A hydroxyl's H at interstitial H (charge +1) in low-density amorphous InGaZnO4 (4.75 g/cm³) was studied in LAK on r2SCAN geometries (remark: such values missed their lab check, which had only other elements; a learned potential made the glass; some sites aren't minima in HSE06; some sites include a lasting rearrangement of the glass), where its size of the quadrupole coupling C_Q of ²H (mean over the 4 sites where its O is bonded to 1 In, 1 Ga and 1 Zn) equals 0.263 MHz.